At the GGA-PBEsol level, SrHfO3 in R-3 (-1% biaxial strain in the (0001) plane) shows a lowest optical phonon at the zone centre (negative if imaginary) of 114.2 cm⁻¹, a mean electronic relative permittivity of 3.937, a long-wavelength refractive index (mean over directions) of 1.984 and a birefringence (extraordinary less ordinary index) of -0.087.
According to HSEsol, Mg3ZnS2Se2 in R3m has a computed band gap of 3.04 eV.
According to GGA-PBEsol, PtAgCu in I4mm has a resistivity times mean free path, ρλ (in the basal plane) of 7.443 10⁻¹⁶ Ω m², a resistivity times mean free path, ρλ (along c) of 11.87 10⁻¹⁶ Ω m², a Poisson's ratio (Hill average) of 0.355, a longitudinal speed of sound in a polycrystal of 4.264 km/s, a transverse speed of sound in a polycrystal of 2.021 km/s and an elastic Debye temperature of 278.9 K.
According to BEEF-vdW, SnGeSi in C2/m (-2.4% biaxial strain in the (100) plane) has a volume of 25.7 Å³ per atom.